DFT results

SiH₃CH₃/NbSi₂(101̄2) (Si termination, CH₃ precoverage 7.8 nm⁻²), 1.53 nm² cell by rev-vdW-DF2 (remark: the surface itself rearranges; may include a further rebuilding of the surface) -> net Bader charge of the adsorbate 0.00 e, ΔΦ (after minus before adsorption) 0.04 eV, highest-frequency harmonic mode of the adsorbate 3024 cm-1
AlN(10-10), with one NH2 on each top Al and one H on each top N, N atom (in H7N3Ta; bonded to 3 H and Ta) of the adsorbed product of the step N-H* + N-Ta(NH2)4* → (N)2Ta(NH2)3* + NH3 (earlier: TaCl5 binds at N-H and loses Cl as HCl, then NH3 replaces the grafted group's Cl with NH2, releasing HCl (four times)), coverage 1.08 per nm² by r2SCAN ΔSCF on r2SCAN+rVV10 geometries (remark: its lab check passed, but had no case like this; one NH2 had gained or lost an atom beforehand, which the equation doesn't show; the product may have lower forms) -> E_B(N 1s) (adsorbate-free surface E_vac = 0, calibrated to one experimental line) 405.47 eV, ΔE_B(N 1s) relative to the substrate line 4.60 eV, initial-state N 1s chemical shift referenced to the substrate signal 2.53 eV, N 1s core-level shift from the substrate line (final-state part only) 2.07 eV
wurtzite beryllia [P6₃mc], pair made of a beryllium monovacancy and hydrogen in an interstitial position, charge -1, Cs symmetry, local vibrational mode: the highest of 3, mainly a stretch of O-H by r2SCAN -> change in harmonic wavenumber upon deuteration at the defect's H site -878.5 cm-1, harmonic H/D frequency ratio with the defect's H replaced by D 1.373, change in harmonic vibrational frequency on ¹⁸O labelling of one ¹⁶O lying 1.00 Å from the H of the defect -10.3 cm-1
fluorinated rutile SnO₂(110) (9.3 F/nm²), reaction Sn(dmae)* + F* + Hdmae(g) → Sn(dmae)2* + HF(g) (dmae = 2-dimethylaminoethoxide) at a top Sn atom (originally bonded to 5 O and 1 F), 1.29 nm² cell by rev-vdW-DF2//r2SCAN+rVV10 (remark: not checked against measurements; a ligand is more a radical than an anion; a state may be metastable; its electronic state is in doubt; sensitive to the slab's thickness) -> energy change on ligand uptake 1.66 eV